Computed values

Crystal & Symmetry & Case & Method & Remark & ⁶⁹Ga nuclear quadrupole coupling eQV_zz/h [MHz] & Atomic spin population (Voronoi partitioning) [electrons] \\
\hline
wurtzite gallium nitride & P6$_3$mc & As substitutional on Ga, charge +1, spin 1/2, about C3v symmetry, nucleus: Ga with 4 N at 1.93 to 1.94 Å, 1.93 Å from the atom with the most spin, mean of 3 alike & r2SCAN on HSE06 geometries & this charge is never the stable one & -5.38 & 0.001 \\
IGZO (InGaZnO$_4$) & P2/m & Li substitutional on Zn, Ga and Zn ordered in rows, charge +1, spin 1, about C1 symmetry, nucleus: Ga with 4 O at 1.84 to 1.87 Å, 2.66 Å from the atom with the most spin & r2SCAN on HSE06 geometries & - & 8.15 & -0.005 \\